Simulation summary

Task: estimate the DFT (LDA) result for tetragonal Mg3TiAg4 (P4/mmm).
Answer: density of states within about 0.2 eV of the Fermi level 0.603 states/eV per atom

Q: What does HISS+SOC give for rhombohedral SrCaAuGa (R3m) (fixed SrCaRhGa cell)?
A: The density of states within about 0.2 eV of the Fermi level is 0.602 states/eV per atom and the mean Fermi velocity is 4.986 10⁵ m/s.

Q: What does AM05 give for BaZnGa3 (I-4m2)?
A: The density of states within about 0.2 eV of the Fermi level is 0.341 states/eV per atom.

Q: What does DFT-r2SCAN give for cubic Nb2RuCu (Fm-3m)?
A: The density of states within about 0.2 eV of the Fermi level is 1.218 states/eV per atom, the mean Fermi velocity is 2.677 10⁵ m/s, the Drude plasma energy (mean over directions) is 4.847 eV and the resistivity times mean free path, ρλ (mean over directions) is 7.317 10⁻¹⁶ Ω m².